Computed values

rutile vanadium dioxide(100), 6.8-Å-thick slab by DFT (PBE) (remark: doubtful: it includes the strain energy of another functional's geometry) -> surface energy per unit area 0.63 J/m2
W2MoSi6 (C222), (001) surface, 6.6 Å film by DFT (LDA) -> surface energy per unit area 2.40 J/m2
wurtzite ZnS (P63mc), (10-10) surface, 6.6 Å film by PET-MAD-S 1.6+D3(BJ) (machine-learned potential) -> surface energy per unit area 0.64 J/m2
TaPbS2 (P63/mmc), (11-20) surface, 8.4 Å film by DFT (PBEsol) (remark: doubtful: it includes the strain energy of another functional's geometry) -> surface energy per unit area 1.25 J/m2